[LAK on r2SCAN geometries] amorphous In-Zn oxide (In:Zn = 5:1), O atom (bonded to 3 In and 1 Zn; 2.82 Å from the defect) at an O vacancy holding one H (charge +1; as H on metal; the missing O was bonded to 4 In; nearest metals In at 2.2 Å, In at 2.3 Å, In at 2.5 Å, In at 2.7 Å and Zn at 2.9 Å) (remark: such values missed their lab check; a learned potential made the glass; the sign means little, as η is near 1): C_Q(¹⁷O) = -1.80 MHz
[rev-vdW-DF2] MoO2Cl2/CH3CH(CH3)OH process for Mo, MoO2Cl2(g) + 3 CH3CH(CH3)OH(g) → Mo(s) + 3 CH3C(CH3)O(g) + 2 HCl(g) + 2 H2O(g) (remark: this method missed its lab check, putting depositions too far uphill): reaction energy (electronic) = 2.71 eV, ΔG at 200 °C with each gas at 1 bar = 0.10 eV, ΔG at 300 °C with each gas at 1 bar = -0.37 eV, ΔG at 400 °C with each gas at 1 bar = -0.84 eV
[ωB97M-V//ωB97X-D3(BJ)] gas-phase ion-pair dissociation e⁻ + InBrI → InI⁺ + Br⁻ + e⁻ (remark: not checked against measurements): thermodynamic threshold energy at 0 K = 7.01 eV
[LAK on r2SCAN geometries] amorphous InGaZnO4 (cooled at 270 K/ps), O atom (bonded to 1 In, 1 Ga and 1 Zn at 1.83 to 2.04 Å), defect-free, quenched sample 3 (remark: such values missed their lab check; a learned potential made the glass): C_Q(¹⁷O) = 5.51 MHz
[transition-state theory on HSE06-D3(BJ)//r2SCAN+rVV10] non-crystalline HfO2 with 6.7 surface OH groups per square nanometer, reaction [C4H12NSi]* + Ru(tmm)(CO)3 → [C4H12NSi]Ru(tmm)(CO)2* + CO (Ru(tmm)(CO)3 = tricarbonyl(trimethylenemethane)ruthenium) at a full inhibitor layer of bis(dimethylamino)dimethylsilane (bound by SiMe2(NMe2)2 + H* → SiC4H12N* + C2H7N; 1.7 per nm²), less one molecule per cell,, cell footprint 1.19 nm², gas pressure set to 10 Pa (remark: not checked against measurements; an unconfirmed saddle; one patch of a glass that a learned potential made; with estimated vibrations): log10 of the site-normalised net rate (s⁻¹) at 150 °C, parallel reactions not considered = -19.6, log10 of the site-normalised net rate (s⁻¹) at 250 °C, parallel reactions not considered = -15.8, log10 of the site-normalised net rate (s⁻¹) at 350 °C, parallel reactions not considered = -13.2
[PBEsol + Landauer transport] sulfur occupying aluminum sites at a Σ7 (321)/[-111] symmetrical tilt boundary in NiAl with the CsCl structure, GB solute coverage = 1.09 atoms nm⁻² (remark: the same calculation in r2SCAN missed its lab check on pure metals' clean boundaries; may not be converged): ΔRA relative to the clean boundary = -0.020 fΩ m², specific resistance (resistance × area) = 0.690 fΩ m², electron reflection coefficient R (mean) = 42.0 %, Landauer conductance per unit cross-sectional area = 0.6081 ×10¹⁵ S/m²
[DFT-PBEsol] MoSi2 (space group I4/mmm), molybdenum atoms randomly occupying silicon lattice sites, concentration 5% on the silicon sublattice, 3.2 per 100 sites overall (remark: run without spin, though such a defect may be magnetic): DOS at EF = 0.24 states/(eV atom)
[PBE0-D3(BJ)//ωB97X-D3(BJ)] the gas-phase dissociative electron attachment e⁻ + GaMe(Me-amd) → Ga(Me-amd) + CH3⁻, Me-amd: N,N'-dimethylacetamidinato (remark: not checked against measurements): thermodynamic threshold energy at 0 K = 1.40 eV
[PBEsol ΔSCF on r2SCAN+rVV10 geometries] amorphous Al2O3 surface with F at an areal density of 7.2 atoms/nm², surface Al atom (bonded to F and 4 O, and to N of the adsorbate; 1.7 Å below the adsorbate-free surface's top heavy atom) beside intact adsorbed pyridine, adsorbed at a surface density of 0.90 × 10¹⁴ per cm² (remark: its lab check passed, but had no case like this; one small patch, and a learned potential made the glass; the surface is metastable, as it has a lower form): Al 2p3/2 chemical shift referenced to the substrate's own Al 2p3/2 line = 0.29 eV
[scalar-relativistic Hartree-Fock] an isolated pair of neutral Fe and Mo atoms, lowest electronic state found, relative to the separate atoms (remark: not checked against measurements): interaction potential at an internuclear distance of 1.2 Å = 41.83 eV, interaction potential at an internuclear distance of 1.3 Å = 27.90 eV, interaction potential at an internuclear distance of 1.4 Å = 20.01 eV, interaction potential at an internuclear distance of 1.5 Å = 14.71 eV, interaction potential at an internuclear distance of 1.6 Å = 10.99 eV, interaction potential at an internuclear distance of 1.8 Å = 6.051 eV
[DFT-r2SCAN] Cu (space group Fm-3m), B-N pair (interstitial B and interstitial N), 108-site supercell: B–N distance in the lowest-energy configuration found = 1.37 angstrom
[DFT-HSE06] quartz (SiO2) (space group P3_221), N_O–H_i center, charge -1, spin 1/2, about C1 symmetry, nucleus: Si with 4 O at 1.59 to 1.62 Å, 3.85 Å from the atom with the most spin (remark: this charge is never the stable one; the isotropic part lacks core polarization): smallest-magnitude principal value of the ²⁹Si hyperfine tensor = -52.1 MHz, median-magnitude eigenvalue of A(²⁹Si) = -52.3 MHz, ²⁹Si principal hyperfine coupling constant of largest magnitude = -58.9 MHz
[DD-PBE0 on HSE06 geometries] zincblende SiGe (space group F-43m), V_Ge–V_Si center, an ordered alloy, charge +1, spin 1/2, about Cs symmetry, nucleus: Ge with 4 Si at 2.38 to 2.44 Å, 5.97 Å from the atom with the most spin, mean of 2 alike: net spin within the atom's Voronoi cell = 0.022 electrons
[r2SCAN+rVV10] tetragonal P42/nmc phase of Hf0.5Zr0.5O2 with 3.12% of the O sublattice left vacant without charge compensation, in-plane cell vectors of the polar phase's (111) plane scaled by -2% biaxial strain, own orientation of lowest energy, one special quasi-random Hf16Zr16O62 cell (remark: not checked against measurements; the tetragonal cell is distorted, and is tetragonal only on average; the atoms moved further after the cell was relaxed, which leaves some stress): direction-averaged optical permittivity = 5.33
[DFT-PBEsol] HfO2 in the tetragonal P42/nmc structure with Sr replacing 3.12% of the cations, charge-balanced by vacancies on 1.56% of the O sites, in-plane cell vectors of the polar phase's (111) plane scaled by +1% biaxial strain, own orientation of lowest energy, one special quasi-random Hf31SrO63 cell (remark: the same calculation in r2SCAN+rVV10 missed its lab check; the tetragonal cell is distorted, and is tetragonal only on average): mean static relative permittivity at constant strain = 27.9, out-of-plane static permittivity at fixed strain, fourfold axis about 55° from the film normal = 24.6, smallest principal component of the clamped static dielectric tensor = 21.9, intermediate principal static dielectric constant (strain-clamped) = 26.8, largest principal static εr at constant strain = 34.8
[PBE0-D3(BJ)//ωB97X-D3(BJ)] dissociative attachment process e + AlCl3(PH3) → Cl⁻ + AlCl2(PH3) in the gas phase (remark: not checked against measurements): thermodynamic threshold energy at 0 K = 1.54 eV